We ran DFT-r2SCAN on TiFe₄Ni₁₅ [No. 123] and found that its rigidity modulus is 106 GPa and its Young modulus is 273 GPa.

When a Li₂Tl₂GeTe₄(010) slab [No. 72] is calculated with DFT-r2SCAN, the IP is 5.4 eV.

When TaMo₃ [No. 225] is calculated with DFT-r2SCAN, the formation energy per atom is -0.1 eV atom⁻¹.

When HfTaSe₄ [No. 12] is calculated with G0W0@r²SCAN, the G0W0 band narrowing at the Fermi level (r2SCAN starting point) is -3 %, the occupied quasiparticle bandwidth from one-shot GW on r2SCAN is 6.60 eV and the G0W0 quasiparticle weight at the Fermi level (r2SCAN starting point) is 0.684.

We ran r²SCAN+U on LaMoO₃ [No. 62] (temperature: 300) (remark: without scattering by spins) and found that its maximum directional κL at 300 K from the r2SCAN+U phonon Boltzmann transport equation is 5.34 W m-1 K-1, its κl,avg (300 K, isotopically pure, BTE, r²SCAN+U) is 5.26 W m-1 K-1, its κph,a (300 K, r2SCAN+U BTE) is 5.28 W m-1 K-1, its r2SCAN+U phonon thermal conductivity in the b direction at 300 K from the Boltzmann transport equation is 5.01 W m-1 K-1 and its lattice thermal conductivity along the c axis at 300 K (BTE, r2SCAN+U) is 5.34 W m-1 K-1.

When barium pentafluoroaluminate [No. 19] is calculated with DFT-r2SCAN, the largest eigenvalue of κ_lat (r2SCAN, phonon BTE, T = 300 K) is 1.90 W m-1 K-1.

We ran DFT-HSE06 on Ca₂InSbN₄ [No. 31] and found that its magnetization M is 0.0 μB/atom.

When Cu2BeSiTe4 [I-42m] is calculated with strained cells' stresses (r²SCAN+rVV10), the longitudinal modulus M passed to AMSET is 104 GPa.

We ran r²SCAN with independent particles and HSE06's gap, where absorption reaches 1 per μm on chalcopyrite lithium indium telluride [No. 122] and found that its absorption onset (α = 1 μm⁻¹) is 2.36 eV.

We ran DFT-HSE06 on K₂MnCr₂S₆ [No. 12] and found that its calculated smallest direct gap is 1.40 eV.

We ran DFT-r2SCAN on the (10-2) surface of InTa3O9 [P21/m] and found that its IP is 7.3 eV.

When CaCl2-type platinum dioxide is calculated with TASK, the calculated offset of the lowest direct gap above the band gap from the TASK meta-GGA is 0.23 eV.

We ran r²SCAN+DMFT at 600 K, paramagnetic, with an assumed rate for phonons on layered perovskite Sr2RuO4 [I4/mmm] (double counting: following, bands: r2scan, kelvin: 600) and found that its DMFT resistivity at 600 K is 175 μΩ-cm.

When HfVO₄ [No. 13] (temperature: 300) is calculated with DFT-r2SCAN, the fractional four-phonon contribution to the inverse lifetime of heat-carrying phonons at 300 K from Boltzmann transport theory at the r2SCAN level is 3.2 % and the cutoff MFP giving half of the total lattice thermal conductivity at 300 K by the BTE with the r2SCAN meta-GGA is 44.3 nm.

We ran Boltzmann equation in r²SCAN on Mg₄SiS₆ [No. 9] and found that its coherence fraction κC/(κP + κC) at 300 K from r2SCAN BTE calculations is 28.17 %, its κL anisotropy (max/min) at 300 K from the r²SCAN phonon BTE is 1.16, its smallest principal value of the lattice thermal conductivity tensor at 300 K calculated with the r²SCAN functional is 1.20 W m-1 K-1, its average phonon linewidth-to-frequency ratio at 300 K from the Boltzmann transport equation with r2SCAN is 3.09 % and its κl,avg (300 K, phonon BTE, r2SCAN) is 1.28 W m-1 K-1.

When Sr₃Cu₄Ge₄ [No. 71] is calculated with r²SCAN with the coupling to phonons, the electronic specific heat coefficient γ calculated with r2SCAN is 14.53 mJ/(mol K²).